{"compound": "Sn4NiAuPd4", "space_group": "Pm", "method": "r²SCAN", "remark": "doubtful", "DOS near E_F (about ±0.2 eV) [states/eV per atom]": 0.420}
{"compound": "Pd3LaB", "space_group": "Pm-3m", "method": "HSE", "DOS near E_F (about ±0.2 eV) [states/eV per atom]": 0.667}
{"compound": "CoFeTaTi", "space_group": "F-43m", "method": "r2SCAN+SOC", "DOS near E_F (about ±0.2 eV) [states/eV per atom]": 0.607, "highest spin magnetic moment among all atomic sites [μB]": 1.449, "max. abs. orbital moment on a single atom [μB]": 0.059}
{"compound": "Ga", "space_group": "Im-3m", "method": "r²SCAN", "DOS near E_F (about ±0.2 eV) [states/eV per atom]": 0.387, "⟨v_F⟩ [10⁵ m/s]": 17.33, "E − E(Pa-3) [meV atom⁻¹]": 10.47}
{"compound": "PtPd2Co2", "space_group": "I4mm", "method": "optPBE-vdW", "DOS near E_F (about ±0.2 eV) [states/eV per atom]": 1.069, "degree of spin polarisation around E_F [%]": -44.55, "highest spin magnetic moment among all atomic sites [μB]": 1.810}
{"compound": "Fe3MnSi4", "space_group": "R3", "system": "+1.6% biaxial strain in the (0001) plane", "method": "v2-sregTM", "DOS near E_F (about ±0.2 eV) [states/eV per atom]": 0.511, "degree of spin polarisation around E_F [%]": -64.96, "highest spin magnetic moment among all atomic sites [μB]": 0.922}
{"compound": "Ag3Cu2NiSn2", "space_group": "R3m", "system": "at 8 GPa", "method": "DFT-LDA", "DOS near E_F (about ±0.2 eV) [states/eV per atom]": 0.302}
{"compound": "Ag4Mg5Tl", "space_group": "P4/mmm", "method": "r²SCAN", "DOS near E_F (about ±0.2 eV) [states/eV per atom]": 0.274}
{"compound": "Sn2In2Au5", "space_group": "P-3m1", "system": "at 2 GPa", "method": "optPBE-vdW", "remark": "doubtful", "DOS near E_F (about ±0.2 eV) [states/eV per atom]": 0.352}
{"compound": "In3GaN2Sb2", "space_group": "Pm", "system": "+2.4% uniaxial strain along [001], other dimensions held", "method": "HSE", "remark": "doubtful: the average over energy may be far from the value at the Fermi level itself, and can even change the other way", "DOS near E_F (about ±0.2 eV) [states/eV per atom]": 0.248}
{"compound": "SnTi2Se6", "space_group": "P-31m", "system": "at 0.5 GPa", "method": "rev-vdW-DF2", "DOS near E_F (about ±0.2 eV) [states/eV per atom]": 0.401}
{"compound": "AuLi2Sb", "space_group": "F-43m", "system": "+1.5% uniaxial strain along [110]", "method": "DFT-LDA", "DOS near E_F (about ±0.2 eV) [states/eV per atom]": 0.089, "strain energy per atom [meV atom⁻¹]": 0.596, "uniaxial stress σ (positive in tension) [GPa]": 0.821}
{"compound": "Ag2In", "space_group": "C2/m", "method": "GGA-PBEsol", "DOS near E_F (about ±0.2 eV) [states/eV per atom]": 0.262}
{"compound": "Zr4MoN4", "space_group": "I4/m", "system": "-0.75% biaxial strain in the (001) plane", "method": "GGA-PBEsol", "DOS near E_F (about ±0.2 eV) [states/eV per atom]": 0.219, "strain energy per atom [meV atom⁻¹]": 2.922, "⟨σ_∥⟩ (tension positive) [GPa]": -4.885}
{"compound": "Ru4Zn3Sn", "space_group": "I4/mmm", "method": "GGA-PBEsol", "DOS near E_F (about ±0.2 eV) [states/eV per atom]": 1.380}
{"compound": "Ga4Ni5Mn", "space_group": "P4/mmm", "system": "at 20 GPa", "method": "AM05", "DOS near E_F (about ±0.2 eV) [states/eV per atom]": 0.507, "degree of spin polarisation around E_F [%]": -11.43, "highest spin magnetic moment among all atomic sites [μB]": 3.272}